DFT results

r2SCAN meta-GGA predicts that orthorhombic ZnAuTa$_{2}$ [Cmm2] has a width of the hyperbolic region of 0.00 eV and an average imaginary part of the interband relative permittivity (800–2500 nm) of 43.